DFT results

formula & symmetry & case & functional & result & experiment \\
\hline
rutile MgF2 & P42/mnm & +3% shear strain between [001] and [110] & PET-MAD-S 1.6 (machine-learned potential) & orientation-averaged phonon thermal conductivity at 300 K 21.60 W/(m K); phonon thermal conductivity perpendicular to the c-axis at 300 K 17.92 W/(m K); lattice thermal conductivity κ_L along c at 300 K 28.95 W/(m K); average κ_L at 300 K (isotopically pure) 21.93 W/(m K) & unstrained MgF2 (P42/mnm): thermal conductivity = 14.7 W/(m K) (polycrystal, hot-pressed), thermal conductivity = 21 W/(m K) (single crystal, in the basal plane); unstrained MgF2 (rutile, P42/mnm): thermal conductivity = 21 W/(m K) (single crystal, along c, 300 K) \\
Mg2ZnO3 & #71 & shear strain of +2.4% between the [010] and [100] directions & PET-MAD-S 1.6 (machine-learned potential) & orientation-averaged phonon thermal conductivity at 300 K 14.42 W/(m K); average κ_L at 300 K (isotopically pure) 14.77 W/(m K) & - \\